With r²SCAN, we obtain for a free-standing 1.27 nm thick (10-10) film of titanium (Ti) in P63/mmc (10-atomic-layer slab, Ti termination on both sides, each cut 0.85 Å above the adjacent layer, 300 K, current ∥ [0001]) (remark: not checked against measurements; magnetic here, unlike the bulk, perhaps spuriously; functionals differ widely on its moments) a ballistic conductance per width G/W at -0.2 eV relative to the Fermi level of 8.57 G₀/nm, a ballistic conductance per width G/W at -0.1 eV relative to the Fermi level of 8.30 G₀/nm, a ballistic conductance per width G/W at +0.1 eV relative to the Fermi level of 10.0 G₀/nm and a ballistic conductance per width G/W at +0.2 eV relative to the Fermi level of 11.8 G₀/nm.